* Ca5Ag4Zn [P4/mmm]: DFT (PBEsol) mean density of states in a window of roughly ±0.2 eV centred on EF 0.726 states/eV per atom
* TiPdP(001) surface [Pnma], 3.6 Å film: HSE06 hybrid DFT (remark: doubtful: it includes the strain energy of another functional's geometry) E_surf 1.9 J m-2
* Ta4FeP [P4/mcc], Zn substituting for Fe, 1 in 4: PET-OMat-S (machine-learned potential) ΔE_sub 0.8 eV
* LaSmN2 [P4/mmm]: MACE-MPA-0 (machine-learned potential) average volume per atom 18 Å^3/atom
* Cs2SnCl6 [P-3m1], (10-10) surface, 6.2 Å film: DFT (PBEsol) E_vac − E_VBM 6.2 eV
* VS2N3Br2 [P-1], neutral N vacancy (site 1 of 3), 32-atom cell: r2SCAN+D3(BJ)-ATM M_tot per cell 1 μB, highest spin magnetic moment among all atomic sites 0.757 μB
* Al2S2Se [I41md]: DFT (PBEsol) average volume per atom 24 Å^3/atom
* Zr5CuSb3 [P63/mcm], Au substituting for Cu, 1 in 4: BEEF-vdW mean density of states in a window of roughly ±0.4 eV centred on EF 0.617 states/eV per atom
* Mg3Ag7Ga2 [I4/mmm]: r2SCAN meta-GGA mean density of states in a window of roughly ±0.4 eV centred on EF 0.254 states/eV per atom
* GeSiO4 [P21/c], (001) surface, 4.7 Å film: DFT (PBEsol) E_surf 1.1 J m-2
* UIrGa5 [P4/mmm], neutral V_Ir center, 28-atom cell: PBEsol+SOC mean density of states in a window of roughly ±0.4 eV centred on EF 0.946 states/eV per atom, M_tot per cell 0.132 μB, highest spin magnetic moment among all atomic sites 0.039 μB
* Bi2S2Se(010) surface [Immm], 5.5 Å film: HSE06 hybrid DFT average nearest-neighbor distance ⟨dNN⟩ 2.618 angstrom, extent of the slab's atomic coordinates along the surface normal 2.752 angstrom, separation of the closest pair of atoms 2.535 angstrom
* rock-salt TaC, Na_Ta center, 1 in 27: DFT (PBEsol) (remark: doubtful) ΔE_sub 3.5 eV
* Ag5Cu [Amm2], Pt substituting for Cu, 1 in 6: DFT (PBEsol) mean density of states in a window of roughly ±0.4 eV centred on EF 0.284 states/eV per atom
* W2Pt3Pd [Pmm2], (110) surface, 9.0 Å film: HSE06 hybrid DFT work function Φ 5.3 eV
* ZrICl [C2/m], 2D form, 1 layer: mBEEF electron affinity 3.7 eV